Computed values

| Compound | Symmetry | Case | Functional | Remark | Result |
|---|---|---|---|---|---|
| bixbyite In2O3 | Ia-3 | Si on In's site next to interstitial O, in its lowest form at each charge | DD-r2SCAN | not checked against measurements | transition level above valence band (+1/-1) 2.69 eV; pressure coefficient of the transition level's height above the valence band (+1/-1) 30 meV/GPa; pressure coefficient of the transition level's depth below the conduction band (+1/-1) 6 meV/GPa |
| substitutional Mg on the Sn site in freestanding 1T-SnSe₂ monolayer | - | - | rev-vdW-DF2 | one charge is never the lowest in HSE06 (negative U); such values missed their lab check | transition level above valence band (+2/+1) -0.24 eV; transition level below conduction band (+2/+1) 0.95 eV; transition level relative to the vacuum level (+2/+1) -6.41 eV; transition level above valence band (+1/0) -0.15 eV; transition level below conduction band (+1/0) 0.86 eV; transition level relative to the vacuum level (+1/0) -6.32 eV |